First-principles data

## La(H2PO2)3 (space group P-1)
r²SCAN results
E(VB) − E(VB−1): 0.22 eV

## Ba2As2S5 (space group Pca21)
r²SCAN+rVV10 results
E(VB) − E(VB−1): 0.00 eV